DFT results

[SevenNet-0+D3(BJ) (machine-learned potential)] Ag2InAsTe4 in I-4: formation enthalpy = -0.04 eV per atom
[PET-OMat-S (machine-learned potential)] Bi2ScTe4 in R-3m (remark: doubtful: it includes the strain energy of another functional's geometry): formation enthalpy = -0.45 eV per atom
[PBEsol] As5B6Sb in Pm: formation enthalpy = 0.07 eV per atom
[PBEsol] Hf4N4Zr in I4/m: formation enthalpy = -1.73 eV per atom
[PBEsol] K2PRb in Pm-3m: formation enthalpy = 0.00 eV per atom
[r2SCAN] Fe4MnPdPt2 in Pmmm (remark: doubtful: it includes the strain energy of another functional's geometry): formation enthalpy = -0.20 eV per atom
[MACE-MPA-0 (machine-learned potential)] C8Mo3Si5 in P3m1: formation enthalpy = 0.05 eV per atom
[HSE06] AlCaNO in Pca21: formation enthalpy = -2.17 eV per atom